We ran r2SCAN on YAg in Pnma and found that its Y 4d PDOS at E<sub>F</sub> (states/eV/Y atom) is 1.01 and its Ag 4d PDOS at E<sub>F</sub> (states/eV/Ag atom) is 0.045.
When BaZrMoN<sub>4</sub> in P2<sub>1</sub>/m is calculated with r2SCAN, the abs(C<sub>Q</sub>) for Zr is 39.9 MHz, the max. NQR freq. (Zr) is 11.9 MHz, the principal EFG component V<sub>zz</sub> at the Mo site is -12.4 ×10²¹ V/m², the Mo quadrupolar asymmetry parameter η<sub>Q</sub> is 0.24, the abs(C<sub>Q</sub>) for Mo is 6.59 MHz and the max. NQR freq. (Mo) is 1.95 MHz.
When LaYZn2As2O2 in P4mm, no. 99 is calculated with r2SCAN, the 2p-projected electron count per O site in the occupied bands is 4.8 and the oxygen 2p band centre (filled states only, valence band top at zero) is -4.05 eV.
We ran r2SCAN on ScNiBC in P4/nmm and found that its intensity reflection coefficient at 450 nm is 46 %, its intensity reflection coefficient at 550 nm is 48 %, its intensity reflection coefficient at 633 nm is 49 % and its intensity reflection coefficient at 650 nm is 49 %.
When Ag<sub>2</sub>As<sub>3</sub> in C2/m is calculated with r²SCAN shifted to the HSE06 gap, the RI (long-wavelength limit) is 3.69, the high-frequency relative permittivity is 13.6, the refractive index at 589 nm is 4.63, the Δn (long-wavelength limit) is 0.288, the birefringence at a wavelength of 589 nm is 0.456 and the photon energy hν at the 1 per micron onset of direct absorption is 1.18 eV.
When HfNbCr in Imma is calculated with r2SCAN, the formation enthalpy is 0.08 eV atom⁻¹.
When Sc3CuN in Cmcm is calculated with r2SCAN, the 3d-projected electron count per Sc site in the occupied bands is 1.8, the occupied Sc 3d band centre relative to E<sub>F</sub> is -1.88 eV, the 3d-projected electron count per Cu site in the occupied bands is 9.7, the occupied Cu 3d band centre relative to E<sub>F</sub> is -3.24 eV, the 2p-projected electron count per N site in the occupied bands is 4.3 and the occupied N 2p band centre relative to E<sub>F</sub> is -3.97 eV.
We ran r2SCAN on PuNi<sub>4</sub>Au in F-43m and found that its average volume per atom is 14.0 A^3/atom.